Computed values

[r²SCAN+D3(BJ)] Ga₂SSe (space group P6₃mc, #186), two-dimensional (2D) nanosheet, 4 ML: calculated band gap = 1.7 eV
[HSE06@PBE] Mg₅O₇Zn₂ (space group C2/m, #12): calculated band gap = 4.6 eV
[HSE06@PBE] AlGaInP₃(11-20) surface (space group P3m1, #156), thickness t = 7.9 Å: calculated band gap = 2.0 eV
[DFT (PBEsol)] AlIn₂Sb₃(100) surface (space group I-4m2, #119), thickness t = 4.5 Å: calculated band gap = 1.0 eV
[HSE06@PBE] GeSi3 (space group R3m), (11-20) surface, 7.8 Å film, hydrogen-capped: calculated band gap = 1.8 eV
[HSE06@PBE] BiAsO4 (space group I41/a): calculated band gap = 4.0 eV
[DFT (PBEsol)] L10 CuNi (space group P4/mmm), (110) surface, 12.2 Å film: calculated band gap = 0.0 eV
[DFT (PBE)] Li₂Mg (space group I4/mmm, #139): calculated band gap = 0.0 eV